Simulation summary

Compound & System & Functional & Remark & Core-level Al 2p3/2 binding-energy shift (relative to the substrate's own line) [eV] \\
\hline
hydroxylated α-Al$_{2}$O$_{3}$(0001) surface with 15.3 bridging OH groups per nm² & Al atom (bonded to Cl, and to O of the surface) of intact adsorbed AlCl, coverage = 0.73/nm2 & HSE06 ΔSCF on r2SCAN+rVV10 geometries & its lab check passed, but had no case like this; partly dissociated, with a bond stretched by over 18% & 0.16 \\